Computed values

Formula	Theory	Remark	Result
pseudomorphic V on Rh(100)	DFT (PBEsol)	the same calculation in r2SCAN+rVV10 missed its lab check on wetting; the program warned about an electronic state	monolayer binding energy per adatom, relative to atoms in vacuum, for the first ML (> 0 if bound) 6.09 eV
Pd on Ir(100) in pseudomorphic registry	r2SCAN+rVV10	this method missed its lab check on wetting	monolayer binding energy per adatom, relative to atoms in vacuum, for the first ML (> 0 if bound) 4.99 eV; subsurface burial energy of the first monolayer, per atom (negative if burial is favored) 1.03 eV
pseudomorphic Pt on Al(111)	rev-vdW-DF2	the same calculation in r2SCAN+rVV10 missed its lab check on wetting; the program warned about an electronic state	monolayer binding energy per adatom, relative to atoms in vacuum, for the first ML (> 0 if bound) 6.70 eV
pseudomorphic Pd/TiN(111) with 1.0 ML of O substituting for the next N layer	r2SCAN+rVV10	this method missed its lab check on wetting; an idealized termination	monolayer binding energy per adatom, relative to atoms in vacuum, for the first ML (> 0 if bound) 2.98 eV
coherently strained Ni film on bare cubic TaN(100)	rev-vdW-DF2	the same calculation in r2SCAN+rVV10 missed its lab check on wetting; the program warned about an electronic state; depends on the slab's thickness, as the crystal is unstable; includes a change of the substrate itself; a soft, vacancy-free slab, unlike the real crystal; the slab's layers can slide, which moves energies by 0.2 eV	monolayer binding energy per adatom, relative to atoms in vacuum, for the first ML (> 0 if bound) 4.27 eV
Pt on Pd(100) in pseudomorphic registry	DFT (PBEsol)	the same calculation in r2SCAN+rVV10 missed its lab check on wetting; the program warned about an electronic state	monolayer binding energy per adatom, relative to atoms in vacuum, for the first ML (> 0 if bound) 6.31 eV
coherently strained Pt film on clean Ta-terminated θ-TaN(0001)	DFT (PBEsol)	the same calculation in r2SCAN+rVV10 missed its lab check on wetting; the program warned about an electronic state	monolayer binding energy per adatom, relative to atoms in vacuum, for the first ML (> 0 if bound) 7.86 eV
Co on V(110) in pseudomorphic registry	r2SCAN+rVV10	this method missed its lab check on wetting; the program warned about an electronic state; the slab's magnetism may be an artefact	monolayer binding energy per adatom, relative to atoms in vacuum, for the first ML (> 0 if bound) 5.13 eV
pseudomorphic Pd on W(100)	r2SCAN+rVV10	this method missed its lab check on wetting; the slab's magnetism may be an artefact	monolayer binding energy per adatom, relative to atoms in vacuum, for the first ML (> 0 if bound) 5.61 eV; subsurface burial energy of the first monolayer, per atom (negative if burial is favored) 2.56 eV
pseudomorphic V on Pt(100)	DFT (PBEsol)	the same calculation in r2SCAN+rVV10 missed its lab check on wetting; the program warned about an electronic state	monolayer binding energy per adatom, relative to atoms in vacuum, for the first ML (> 0 if bound) 6.07 eV
Nb on Zr(0001) in pseudomorphic registry	rev-vdW-DF2	the same calculation in r2SCAN+rVV10 missed its lab check on wetting; the program warned about an electronic state	monolayer binding energy per adatom, relative to atoms in vacuum, for the first ML (> 0 if bound) 6.56 eV
pseudomorphic Nb on bare TiN(100)	DFT (PBEsol)	the same calculation in r2SCAN+rVV10 missed its lab check on wetting; the program warned about an electronic state	monolayer binding energy per adatom, relative to atoms in vacuum, for the first ML (> 0 if bound) 6.98 eV
pseudomorphic Fe on graphene	r2SCAN+rVV10 in VASP	this method missed its lab check on wetting	monolayer binding energy per adatom, relative to atoms in vacuum, for the first ML (> 0 if bound) 3.26 eV
V on Ti(0001) in pseudomorphic registry	DFT (PBEsol)	the same calculation in r2SCAN+rVV10 missed its lab check on wetting; the program warned about an electronic state; the slab's magnetism may be an artefact; a layer relaxed to another structure in this method	monolayer binding energy per adatom, relative to atoms in vacuum, for the first ML (> 0 if bound) 5.38 eV
V on Ni(100) in pseudomorphic registry	rev-vdW-DF2	the same calculation in r2SCAN+rVV10 missed its lab check on wetting; the program warned about an electronic state	monolayer binding energy per adatom, relative to atoms in vacuum, for the first ML (> 0 if bound) 5.47 eV
V on Au(100) in pseudomorphic registry	DFT (PBEsol)	the same calculation in r2SCAN+rVV10 missed its lab check on wetting; the program warned about an electronic state	monolayer binding energy per adatom, relative to atoms in vacuum, for the first ML (> 0 if bound) 4.76 eV